Calculated properties

According to ωB97M-V//ωB97X-D3(BJ), gaseous NbO2(OH) (name: hydroxodioxoniobium) has an O 2p character of the orbital vacated on vertical ionization of 98 % and a hole-orbital RMS radius (vertical ionisation) of 1.6 angstrom. According to PBEsol on r2SCAN geometries, an extra Ru atom in organosilicate glass (SiCOH) with one methyl group to three Si (charge +1, mean over cells) (remark: not checked against measurements; the glass is a bond-switching model) has a migration energy barrier to a distance of 10 Å, referenced to the lowest site of 0.72 eV.